{"formula": "monoclinic Y2Si2O7", "sg": "P2_1/m", "case": "(001) facet", "xc": "r²SCAN", "surface energy per unit area [J/m²]": 1.08}
{"formula": "tetragonal ScY4Si2B8", "sg": "P4/mbm", "xc": "r²SCAN", "atomic volume [Å³/atom]": 13.7}
{"formula": "Ruddlesden-Popper Ba2ZrO4", "sg": "I4/mmm", "xc": "HSE", "calculated lowest direct bandgap [eV]": 4.79}
{"formula": "tetragonal Be15Ge17P32", "sg": "P-4", "case": "spin-unpolarized", "xc": "HSE", "atomic volume [Å³/atom]": 17.5}